First-principles data

[OFR2] Zn2HgTe3 [Cm], V_Hg^{0} (site 1 of 2), calculated in a cell of 36 atoms (remark: doubtful): net spin moment of the cell = 0.148 μB, largest spin moment on one atom = 0.028 μB
[DFT-PBEsol] InGa2P3 [P-4m2], neutral In vacancy, 24-atom cell (remark: doubtful): net spin moment of the cell = 0.246 μB, largest spin moment on one atom = 0.075 μB
[DFT (LDA)] rhombohedral graphite (C) [R-3m], Li_C, substituted fraction x = 1/64 (remark: doubtful: the moment doesn't fit the electron count, so bands are partly filled on this k-mesh): net spin moment of the cell = 1.539 μB, largest spin moment on one atom = 0.239 μB
[DFT (r2SCAN)] YLuGe2O7 [C2], neutral Ge vacancy, 33-atom cell: net spin moment of the cell = 3.999 μB, largest spin moment on one atom = 0.900 μB
[DFT-PBEsol] matlockite-type CaHCl, Se_Cl, substituted fraction x = 1/16: net spin moment of the cell = 1 μB, largest spin moment on one atom = 0.470 μB
[r²SCAN+rVV10] SnHf3SSe7 [P3m1], V_Se^{0} (site 5 of 7), calculated in a cell of 36 atoms (remark: doubtful: the moment doesn't fit the electron count, so bands are partly filled on this k-mesh): net spin moment of the cell = 1.546 μB, largest spin moment on one atom = 0.243 μB
[hybrid DFT (HSE06)] MnCu2GeSe4 [I-42m], O_i^{0}, calculated in a cell of 32 atoms: net spin moment of the cell = 20 μB, largest spin moment on one atom = 4.516 μB
[HSE12s] Sn2HgSr4 [R-3m], Sb_Sn, substituted fraction x = 1/8 (remark: doubtful: the cell isn't fully relaxed): net spin moment of the cell = 1 μB, largest spin moment on one atom = 0.064 μB
[DFT (r2SCAN)] V5Ba5O14 [P-3m1], C_O (2-fold site), substituted fraction x = 1/14: net spin moment of the cell = 5 μB, largest spin moment on one atom = 1.700 μB
[DFT-PBEsol] Na2Te3Mo3O16 [C2], V_O^{0} (site 3 of 8), calculated in a cell of 24 atoms: net spin moment of the cell = 2 μB
[DFT (r2SCAN)] CdLaCsTe3 [Cmcm], V_La^{0}, calculated in a cell of 36 atoms: net spin moment of the cell = 1 μB, largest spin moment on one atom = 0.137 μB
[r²SCAN+D3(BJ)-ATM] In3GaP3As [Amm2], Ti substituting for Ga, 1 in 4: net spin moment of the cell = 1 μB, largest spin moment on one atom = 0.803 μB
[MN15-L] wolframite-type MoMgO4, P_O (next to 1 Mg and 2 Mo), 12.5% P-doped: net spin moment of the cell = 1 μB, largest spin moment on one atom = 0.895 μB
[BEEF-vdW] SnInI3 [Cmcm], S_I (site 2 of 2), substituted fraction x = 1/18: net spin moment of the cell = 1 μB, largest spin moment on one atom = 0.283 μB
[DFT (r2SCAN)] In3Sc2YN6 [P4/mmm], V_Y^{0}, calculated in a cell of 48 atoms: net spin moment of the cell = 3 μB, largest spin moment on one atom = 0.403 μB
[AM05] Hf2ZrTiO8 [Pm], neutral Hf vacancy (site 1 of 2), 24-atom cell (remark: doubtful: the moment doesn't fit the electron count, so bands are partly filled on this k-mesh): net spin moment of the cell = 2.141 μB, largest spin moment on one atom = 0.629 μB